Task: estimate the r2SCAN result for the complex formed by a vacancy on the O sublattice and Si-site B in alpha-quartz SiO2 (charge 0, C1 symmetry, local vibrational mode: the highest of 4, mainly a stretch of O-B) (remark: its lab check passed, but had no case like this).
Answer: harmonic vibrational wavenumber 1363 cm⁻¹, harmonic vibrational frequency with the defect's ¹¹B replaced by ¹⁰B 1400 cm⁻¹ and ¹⁸O-labelled mode wavenumber in the harmonic approximation (label replacing one ¹⁶O at 1.36 Å from the B of the defect) 1345 cm⁻¹

Q: What does rev-vdW-DF2 give for the band of the bend of NH bonded to Mo and Si (the higher in wavenumber of 2 such; one mode per cell) at the reacting site after the step N-H* + MoO2Cl2 → N-MoO2Cl* + HCl on NH2/H-terminated Si(100)-(2×1) (one of each per dimer, all NH2 on the same side of the dimer row) (lateral cell size 1.2 nm²) (remark: the product may have lower forms)?
A: The ω_harm is 1147 cm⁻¹.